Computed values

crystal, symmetry, theory, result, measured
Ti4La2O11, "P6_3/m, hexagonal", HSE06, calculated smallest valence-to-conduction band separation at the same k-point 3.58 eV; calculated band gap with SOC 3.42 eV, -
Si3C2, "I4_1/amd, tetragonal", r2SCAN+rVV10, formation energy from the elements 0.01 eV per atom, -
lead polonide, "P6_3/mmc, hexagonal", r2SCAN+rVV10, density 9.42 g/cm3; energy above the convex hull of competing phases 33 meV/atom; cohesive energy per atom 3.07 eV per atom; electronic density of states at the Fermi level N(E_F) 0.04 per eV per atom, "PbPo (halite, Fm-3m): density = 9.6 g/cm³"
ZnMgAsI, "P3m1, trigonal", r2SCAN, cell volume per atom 24.9 Å³/atom, -